First-principles data

- Ti4C3 (R-3m), Cd_Ti defect (site 2 of 2), 1 in 16: DFT (PBE) DOS within ~0.4 eV of EF 0.579 states/eV per atom
- Bi2Te3 (R-3m): DFT (PBE) theoretical minimum vertical band gap 0.262 eV [experiment: smallest direct gap = 0.18 eV]
- CrPI (R3m), sheet, 4 layers: DFT (PBE) (remark: doubtful) E_vac − EF 4.4 eV
- RbRu2Ge2 (Fddd), (010) slab, 10.6 Å film: optB88-vdW DOS within ~0.2 eV of EF 0.642 states/eV per atom
- TaMnSi4 (C2/m): DFT (PBE) volume 13 Å^3/atom
- SnSi2Ge3C6 (Cm): PET-OMAD-S (machine-learned potential) formation enthalpy 0.3 eV atom⁻¹
- ordered Sn0.25Ge0.5Si0.25 (Cm): vdW-DF-C09 mixing energy relative to Ge3Si and Sn3Si in the R3m structure 12.86 meV per atom
- W3S4Se2 (Cm), sheet, 2 layers: PBE+D3(BJ) avg. NN distance rNN 2.436 Å, geometric thickness (center to center of the outermost atoms) 9.548 Å, average layer-to-layer distance 6.227 Å
- Ga2CS (R3m), neutral Ga vacancy (3-fold site), 28-atom cell, from the pure elements: DFT (PBEsol) formation enthalpy 5.1 eV
- Sn3PtSe8 (P2/m), Sb substituting for Sn (site 3 of 3), 1 in 6: DFT-LDA (remark: doubtful: it includes the strain energy of another functional's geometry) ΔE_sub 0.7 eV
- PdSeS (P2_12_12_1), neutral Vac_S defect, 24-atom cell: DFT (PBEsol) mean outward displacement of first-shell atoms from the defect site -0.119 Å, max. displacement of host atoms 0.456 Å
- In2GaP3 (P3m1), neutral Vac_In defect (site 1 of 2), 24-atom cell: DFT (PBEsol) mean outward displacement of first-shell atoms from the defect site -0.268 Å, max. displacement of host atoms 0.299 Å